Computed values

According to non-SCC DFTB (tight binding), silicon carbide (P6̄m2) has an energy relative to the R3m phase of 1311 meV/atom.
According to DFT-PBE, ZnGeN2 (P3m1) has an energy relative to the R3m phase of 11.75 meV/atom.
At the DFT-PBE level, wurtzite zinc sulfide (P6₃mc) (starting from the wurtzite structure) (remark: doubtful: it includes the strain energy of another functional's geometry) shows an energy relative to the R3m phase of 0.96 meV/atom.
At the PET-MAD-S 1.6 (machine-learned potential) level, bismuth arsenide (F4̄3m) shows an energy relative to the R3m phase of 367.8 meV/atom.
At the r2SCAN+rVV10 level, ordered In₀.₅Ga₀.₅O (P6₃/mmc) (remark: doubtful: it includes the strain energy of another functional's geometry) shows an energy relative to the R3m phase of -220.5 meV/atom.
At the DFT-PBE level, zinc-blende Si₀.₅Sn₀.₅ (remark: doubtful: it includes the strain energy of another functional's geometry) shows an energy relative to the R3m phase of -2.98 meV/atom.
According to DFT-PBEsol, ordered Cd₀.₅Zn₀.₅S (P4̄m2) has an energy relative to the R3m phase of -15.20 meV/atom.
At the TPSS level, LiNbO3 (P4mm) (remark: doubtful: it includes the strain energy of another functional's geometry) shows an energy relative to the R3m phase of -14.57 meV/atom.
At the DFT-r2SCAN level, BN (P-6m2) (remark: doubtful: it includes the strain energy of another functional's geometry) shows an energy relative to the R3m phase of -0.15 meV/atom.
At the DFT-PBE level, ordered CdSe₀.₅Te₀.₅ (P4̄m2) shows an energy relative to the R3m phase of -3.56 meV/atom.
According to SCAN, magnesium aluminate spinel (remark: doubtful: it includes the strain energy of another functional's geometry) has an energy relative to the R3m phase of -46.96 meV/atom.
According to MACE-MPA-0 (machine-learned potential), cubic lead titanate has an energy relative to the R3m phase of 22.96 meV/atom.
According to DFT (LDA), ordered Mg₀.₅Zn₀.₅O (R3̄m) has an energy relative to the R3m phase of -38.63 meV/atom.
According to DFT-PBEsol, strontium titanate (P4mm) has an energy relative to the R3m phase of 0.09 meV/atom.
At the DFT-PBEsol level, KNbO3 (R-3) shows an energy relative to the R3m phase of 23.26 meV/atom.
At the DFT-PBEsol level, Pb2SSe (R-3m) (remark: doubtful: it includes the strain energy of another functional's geometry) shows an energy relative to the R3m phase of -297.3 meV/atom.